Computed values

monoclinic HfO2, pair made of a F-for-O substitution and a Nb-for-Hf substitution (F_O–Nb_Hf), most favourable atomic arrangement for each defect charge by HSE (remark: the supercell may bias an open shell's anisotropy; not checked against measurements) → change in formation energy at a hydrostatic volume change of -1.5% (charge 0) 41 meV, change in formation energy at a hydrostatic volume change of +1.5% (charge 0) -33 meV, change in formation energy at -2% biaxial strain in the (001) plane (charge 0) -5 meV, change in formation energy at +2% biaxial strain in the (001) plane (charge 0) -44 meV, change in formation energy at -1% strain under uniaxial stress along [100] (charge 0) 22 meV, change in formation energy at +1% strain under uniaxial stress along [100] (charge 0) -23 meV
monoclinic ZrO2 (P21/c), La on Zr's site next to N on O's site, in its lowest form at each charge by HSE (remark: not checked against measurements) → change in formation energy at a hydrostatic volume change of -1.5% (charge 0) 257 meV, change in formation energy at a hydrostatic volume change of +1.5% (charge 0) -295 meV, change in formation energy at +2% biaxial strain in the (001) plane (charge 0) -492 meV, change in formation energy at -1% strain under uniaxial stress along [100] (charge 0) 30 meV, change in formation energy at +1% strain under uniaxial stress along [100] (charge 0) -47 meV
theta-Al2O3 (C2/m), Hf on Al's site next to a vacancy of Al, in its lowest form at each charge by HSE (remark: not checked against measurements) → change in formation energy at a hydrostatic volume change of -1.5% (charge -2, Fermi level at the valence band top) 83 meV, change in formation energy at a hydrostatic volume change of +1.5% (charge -2, Fermi level at the valence band top) -99 meV, change in formation energy at -2% biaxial strain in the (001) plane (charge -2, Fermi level at the valence band top) -404 meV, change in formation energy at +2% biaxial strain in the (001) plane (charge -2, Fermi level at the valence band top) 139 meV, change in formation energy at -1% strain under uniaxial stress along [100] (charge -2, Fermi level at the valence band top) 129 meV, change in formation energy at +1% strain under uniaxial stress along [100] (charge -2, Fermi level at the valence band top) -135 meV
β-Si3N4, pair made of a B-for-Si substitution and a Hf-for-Si substitution (B_Si–Hf_Si), most favourable atomic arrangement for each defect charge by HSE (remark: the supercell may bias an open shell's anisotropy; not checked against measurements) → change in formation energy at a hydrostatic volume change of -1.5% (charge 0) 100 meV, change in formation energy at a hydrostatic volume change of +1.5% (charge 0) -104 meV, change in formation energy at -2% biaxial strain in the (001) plane (charge 0) 203 meV, change in formation energy at +2% biaxial strain in the (001) plane (charge 0) -329 meV, change in formation energy at -1% strain under uniaxial stress along [100] in the most favourable orientation (charge 0) -22 meV, change in formation energy at +1% strain under uniaxial stress along [100] in the most favourable orientation (charge 0) -140 meV
hexagonal GaN, pair made of a Ca-for-Ga substitution and a Fe-for-Ga substitution (Ca_Ga–Fe_Ga), most favourable atomic arrangement for each defect charge by HSE (remark: not checked against measurements) → change in formation energy at a hydrostatic volume change of -1.5% (charge 0) 196 meV, change in formation energy at a hydrostatic volume change of +1.5% (charge 0) -195 meV, change in formation energy at -2% biaxial strain in the (001) plane (charge 0) 452 meV, change in formation energy at +2% biaxial strain in the (001) plane (charge 0) -549 meV, change in formation energy at -1% strain under uniaxial stress along [100] in the most favourable orientation (charge 0) 78 meV, change in formation energy at +1% strain under uniaxial stress along [100] in the most favourable orientation (charge 0) -94 meV
HfZrO4 (Pc), pair made of a Ta-for-Hf substitution and a Hf-site vacancy (Ta_Hf–V_Hf), ordered alloy, ground-state structure in each charge state by HSE (remark: not checked against measurements) → change in formation energy at a hydrostatic volume change of -1.5% (charge -1, Fermi level at the valence band top) -12 meV, change in formation energy at a hydrostatic volume change of +1.5% (charge -1, Fermi level at the valence band top) -6 meV, change in formation energy at -2% biaxial strain in the (001) plane (charge -1, Fermi level at the valence band top) -303 meV, change in formation energy at +2% biaxial strain in the (001) plane (charge -1, Fermi level at the valence band top) 102 meV, change in formation energy at -1% strain under uniaxial stress along [100] (charge -1, Fermi level at the valence band top) -91 meV, change in formation energy at +1% strain under uniaxial stress along [100] (charge -1, Fermi level at the valence band top) 74 meV
cubic ZnTe, Ge-for-Zn substitution (Ge_Zn), most favourable atomic arrangement for each defect charge by HSE (remark: not checked against measurements) → change in formation energy at a hydrostatic volume change of -1.5% (charge +2, Fermi level at the valence band top) 67 meV, change in formation energy at a hydrostatic volume change of +1.5% (charge +2, Fermi level at the valence band top) -67 meV, change in formation energy at -2% biaxial strain in the (001) plane (charge +2, Fermi level at the valence band top) 199 meV, change in formation energy at +2% biaxial strain in the (001) plane (charge +2, Fermi level at the valence band top) 109 meV, change in formation energy at -1% strain under uniaxial stress along [110] (charge +2, Fermi level at the valence band top) 116 meV, change in formation energy at +1% strain under uniaxial stress along [110] (charge +2, Fermi level at the valence band top) 29 meV
c-In2O3, pair made of a C-for-O substitution and a Zn-for-In substitution (C_O–Zn_In), most favourable atomic arrangement for each defect charge by HSE (remark: not checked against measurements) → change in formation energy at a hydrostatic volume change of -1.5% (charge +3, Fermi level at the valence band top) 195 meV, change in formation energy at a hydrostatic volume change of +1.5% (charge +3, Fermi level at the valence band top) -205 meV, change in formation energy at -2% biaxial strain in the (001) plane in the most favourable orientation (charge +3, Fermi level at the valence band top) 122 meV, change in formation energy at +2% biaxial strain in the (001) plane in the most favourable orientation (charge +3, Fermi level at the valence band top) -342 meV, change in formation energy at -1% strain under uniaxial stress along [110] in the most favourable orientation (charge +3, Fermi level at the valence band top) 5 meV, change in formation energy at +1% strain under uniaxial stress along [110] in the most favourable orientation (charge +3, Fermi level at the valence band top) -90 meV
zincblende SiGe, Tc-for-Si substitution (Tc_Si), ordered alloy, ground-state structure in each charge state by HSE (remark: not checked against measurements) → change in formation energy at a hydrostatic volume change of -1.5% (charge -1, Fermi level at the valence band top) 15 meV, change in formation energy at a hydrostatic volume change of +1.5% (charge -1, Fermi level at the valence band top) -15 meV, change in formation energy at -2% biaxial strain in the (001) plane in the most favourable orientation (charge -1, Fermi level at the valence band top) -85 meV, change in formation energy at +2% biaxial strain in the (001) plane in the most favourable orientation (charge -1, Fermi level at the valence band top) -207 meV, change in formation energy at -1% strain under uniaxial stress along [110] in the most favourable orientation (charge -1, Fermi level at the valence band top) -67 meV, change in formation energy at +1% strain under uniaxial stress along [110] in the most favourable orientation (charge -1, Fermi level at the valence band top) -49 meV